Simulation summary

DFT-PBE gives Nb3Zr2N5 (R-3m, rhombohedral) a density of states within about 0.2 eV of the Fermi energy of 0.436 states/eV per atom. revPBE predicts that Bi2Cs3 (C2/c, monoclinic) (uniaxial strain ε = +0.5% along [100]) has a density of states within about 0.2 eV of the Fermi energy of 1.178 states/eV per atom. DFT-r2SCAN gives CuAu3 (Pm-3m, cubic) (remark: doubtful) a density of states within about 0.2 eV of the Fermi energy of 0.248 states/eV per atom. DFT-r2SCAN gives HfTi3Si2Ge2 (Pm) (-1% uniaxial strain along [100]) a density of states within about 0.2 eV of the Fermi energy of 0.259 states/eV per atom. DFT-PBEsol gives Ni2RuGe (Fm-3m, cubic) a density of states within about 0.2 eV of the Fermi energy of 1.392 states/eV per atom and a mean Fermi velocity ⟨vF⟩ of 1.667 10⁵ m/s. DFT-PBEsol predicts that Nb3TaCN3 (Pmm2, orthorhombic) (uniaxial strain ε = +1% along [001]) has a density of states within about 0.2 eV of the Fermi energy of 0.377 states/eV per atom, a total energy per atom referenced to zero strain of 1.520 meV atom⁻¹ and a uniaxial stress (tension positive) of 4.536 GPa. DFT-r2SCAN gives NiCo2HfSi4 (Pm, monoclinic) (at the lattice parameters of HfCo2PdSi4) a density of states within about 0.2 eV of the Fermi energy of 0.372 states/eV per atom, a DOS spin polarization near EF of -12.96 % and a largest on-site spin moment of 0.569 μ_B. DFT (LDA) gives L12 InPt3 a density of states within about 0.2 eV of the Fermi energy of 0.785 states/eV per atom and a mean Fermi velocity ⟨vF⟩ of 3.802 10⁵ m/s. DFT (LDA) gives Sn4Cu3Au (P2/m, monoclinic) (remark: doubtful: the k-mesh, or the interpolation on it, may be too coarse) a density of states within about 0.2 eV of the Fermi energy of 0.323 states/eV per atom. rev-vdW-DF2 gives MnS2 (manganese disulfide) (Pnnm, orthorhombic) (remark: not the ground state; doubtful) a density of states within about 0.2 eV of the Fermi energy of 0.347 states/eV per atom and a DOS spin polarization near EF of -45.07 %. rSCAN predicts that Pd2Ge (P6_3/mmc, hexagonal) (pressure: 10 GPa) has a density of states within about 0.2 eV of the Fermi energy of 0.426 states/eV per atom. DFT-PBE predicts that Mg3Ag (P6_3/mmc, hexagonal) (remark: doubtful) has a density of states within about 0.2 eV of the Fermi energy of 0.291 states/eV per atom. DFT (LDA) gives Co6TaTi (P4/mmm, tetragonal) a density of states within about 0.2 eV of the Fermi energy of 1.098 states/eV per atom, a modulus of rigidity (Hill average) of 140.0 GPa, a Young's modulus (Voigt–Reuss–Hill average) of 359.2 GPa, an elastic stiffness constant C11 of 397.7 GPa, an elastic stiffness constant C12 of 216.8 GPa and an elastic stiffness constant C13 of 214.8 GPa. DFT (LDA) predicts that HgNiAsBr (P3m1, trigonal) has a density of states within about 0.2 eV of the Fermi energy of 0.295 states/eV per atom and a mean Fermi velocity ⟨vF⟩ of 5.983 10⁵ m/s. PBE+SOC predicts that InPdK (F-43m, cubic) (pressure: 4.5 GPa) has a density of states within about 0.2 eV of the Fermi energy of 0.500 states/eV per atom. DFT-PBEsol gives a freestanding sheet of Bi2CrS2Te2 (both in-plane lattice constants changed by +3%) a density of states within about 0.2 eV of the Fermi energy of 0.545 states/eV per atom, a DOS spin polarization near EF of 99.36 % and a largest on-site spin moment of 3.367 μ_B.